Q: What does r2SCAN meta-GGA give for cubic Rb₂AgHgF₆ in Fm3̄m?
A: The electronic density of states at the Fermi level N(EF) is 0.22 per eV per atom.

Q: What does r2SCAN meta-GGA give for tetragonal HfNbAg in P4/nmm?
A: The electronic density of states at the Fermi level N(EF) is 0.78 per eV per atom.